{"formula": "Y4Si3GeO14", "sg": "Pm", "xc": "PBEsol", "shear sound speed (polycrystalline) [km s⁻¹]": 3.667, "Debye characteristic temperature from elastic data [K]": 517.3}
{"formula": "monoclinic Be₂Sn₂PAs₃", "sg": "C2", "xc": "PBEsol", "shear sound speed (polycrystalline) [km s⁻¹]": 2.995, "Debye characteristic temperature from elastic data [K]": 356.8}
{"formula": "Hf5Co3", "sg": "P4/mmm", "xc": "PBEsol", "shear sound speed (polycrystalline) [km s⁻¹]": 2.106, "Debye characteristic temperature from elastic data [K]": 275.8}
{"formula": "KRb3I4Br2Cl2", "sg": "P1", "xc": "PBEsol", "shear sound speed (polycrystalline) [km s⁻¹]": 1.063, "Debye characteristic temperature from elastic data [K]": 102.7}
{"formula": "rhombohedral Rh₂PtCoAl₄", "sg": "R3̄m", "xc": "PBEsol", "shear sound speed (polycrystalline) [km s⁻¹]": 2.507, "Debye characteristic temperature from elastic data [K]": 357.8}
{"formula": "tetragonal NaBVO₄", "sg": "I4̄", "xc": "PBEsol", "shear sound speed (polycrystalline) [km s⁻¹]": 3.212, "Debye characteristic temperature from elastic data [K]": 464.5}
{"formula": "monoclinic LaY₂Fe₃Si₆", "sg": "C2/m", "xc": "PET-OMat-S (machine-learned potential)", "shear sound speed (polycrystalline) [km s⁻¹]": 3.235, "Debye characteristic temperature from elastic data [K]": 417.3}
{"formula": "monoclinic V₁₀CrMo", "sg": "C2/m", "xc": "MACE-MPA-0 (machine-learned potential)", "shear sound speed (polycrystalline) [km s⁻¹]": 2.493, "Debye characteristic temperature from elastic data [K]": 354.3}
{"formula": "orthorhombic IrGaS", "sg": "Pmn2₁", "xc": "PBEsol", "shear sound speed (polycrystalline) [km s⁻¹]": 2.973, "Debye characteristic temperature from elastic data [K]": 390.5}
{"formula": "monoclinic K₃Sc₃Te₅Se", "sg": "Cm", "xc": "PET-OMat-S (machine-learned potential)", "shear sound speed (polycrystalline) [km s⁻¹]": 2.110, "Debye characteristic temperature from elastic data [K]": 219.6}
{"formula": "AgInSeS", "sg": "Pm", "xc": "PET-OMat-S (machine-learned potential)", "shear sound speed (polycrystalline) [km s⁻¹]": 1.550, "Debye characteristic temperature from elastic data [K]": 172.4}
{"formula": "monoclinic Ti₂Sn₂O₇", "sg": "C2/m", "xc": "r²SCAN", "shear sound speed (polycrystalline) [km s⁻¹]": 3.071, "Debye characteristic temperature from elastic data [K]": 421.2}
{"formula": "MoFe2AlN", "sg": "P4/mmm", "xc": "PBEsol", "shear sound speed (polycrystalline) [km s⁻¹]": 4.093, "Debye characteristic temperature from elastic data [K]": 600.6}
{"formula": "ZnGa2Se3Te", "sg": "P1", "xc": "PBEsol", "shear sound speed (polycrystalline) [km s⁻¹]": 2.126, "Debye characteristic temperature from elastic data [K]": 240.0}
{"formula": "monoclinic Na₂ScPS₄", "sg": "P2/m", "xc": "HSE06", "shear sound speed (polycrystalline) [km s⁻¹]": 3.796, "Debye characteristic temperature from elastic data [K]": 466.3}
{"formula": "monoclinic Na₂Ga₂OSe₃", "sg": "C2", "xc": "PBEsol", "shear sound speed (polycrystalline) [km s⁻¹]": 1.741, "Debye characteristic temperature from elastic data [K]": 207.5}
{"formula": "rhombohedral YGa₃O₆", "sg": "R3", "xc": "PET-OMAD-S (machine-learned potential)", "shear sound speed (polycrystalline) [km s⁻¹]": 3.380, "Debye characteristic temperature from elastic data [K]": 511.9}
{"formula": "monoclinic Cd₄SeS₂Te", "sg": "Pm", "xc": "Stillinger-Weber (force field)", "shear sound speed (polycrystalline) [km s⁻¹]": 2.405, "Debye characteristic temperature from elastic data [K]": 263.1}
{"formula": "orthorhombic TiAuZnGa", "sg": "Pmmm", "xc": "HSE06", "shear sound speed (polycrystalline) [km s⁻¹]": 2.349, "Debye characteristic temperature from elastic data [K]": 311.9}
{"formula": "orthorhombic SrCa₃Te₂S₂", "sg": "Cmmm", "xc": "PET-MAD-S 1.6 (machine-learned potential)", "shear sound speed (polycrystalline) [km s⁻¹]": 2.850, "Debye characteristic temperature from elastic data [K]": 305.6}
{"formula": "orthorhombic ZrTaSi₂", "sg": "Pmc2₁", "xc": "PBEsol", "shear sound speed (polycrystalline) [km s⁻¹]": 3.459, "Debye characteristic temperature from elastic data [K]": 454.1}
{"formula": "cubic Sc₆SiGeC₂", "sg": "Fm3̄m", "xc": "LDA", "shear sound speed (polycrystalline) [km s⁻¹]": 4.861, "Debye characteristic temperature from elastic data [K]": 627.8}
{"formula": "orthorhombic CrFePt₂Pd₂Cu₂", "sg": "C222", "xc": "PET-OMat-S (machine-learned potential)", "remark": "not the ground state", "shear sound speed (polycrystalline) [km s⁻¹]": 2.383, "Debye characteristic temperature from elastic data [K]": 329.8}
{"formula": "orthorhombic Ti₂MnFePt₄", "sg": "Cmmm", "xc": "PET-OMat-S (machine-learned potential)", "shear sound speed (polycrystalline) [km s⁻¹]": 2.554, "Debye characteristic temperature from elastic data [K]": 343.4}
{"formula": "monoclinic PtSi", "sg": "C2/m", "xc": "r²SCAN", "shear sound speed (polycrystalline) [km s⁻¹]": 1.728, "Debye characteristic temperature from elastic data [K]": 230.5}
{"formula": "orthorhombic Y₃AgAu₂Cu₃In₃", "sg": "Imm2", "xc": "PET-MAD-S 1.6 (machine-learned potential)", "shear sound speed (polycrystalline) [km s⁻¹]": 1.588, "Debye characteristic temperature from elastic data [K]": 197.1}
{"formula": "orthorhombic AgPt₂Cu", "sg": "Pmmm", "xc": "r²SCAN", "shear sound speed (polycrystalline) [km s⁻¹]": 1.597, "Debye characteristic temperature from elastic data [K]": 218.7}
{"formula": "triclinic Nb₃VSe₁₀", "sg": "P1", "xc": "PET-OMat-S (machine-learned potential)", "shear sound speed (polycrystalline) [km s⁻¹]": 2.073, "Debye characteristic temperature from elastic data [K]": 239.4}
{"formula": "cubic Ag₄ICl₃", "sg": "Pm3̄m", "xc": "GFN1-xTB (tight binding)", "shear sound speed (polycrystalline) [km s⁻¹]": 1.403, "Debye characteristic temperature from elastic data [K]": 164.7}
{"formula": "monoclinic Au₂Pd₂In", "sg": "C2/m", "xc": "PBEsol", "shear sound speed (polycrystalline) [km s⁻¹]": 1.513, "Debye characteristic temperature from elastic data [K]": 200.6}
{"formula": "RbGaBr3", "sg": "C2/m", "xc": "PBEsol", "shear sound speed (polycrystalline) [km s⁻¹]": 0.864, "Debye characteristic temperature from elastic data [K]": 87.57}
{"formula": "monoclinic ZnPbBiSb", "sg": "Cc", "xc": "PBEsol", "shear sound speed (polycrystalline) [km s⁻¹]": 1.417, "Debye characteristic temperature from elastic data [K]": 146.3}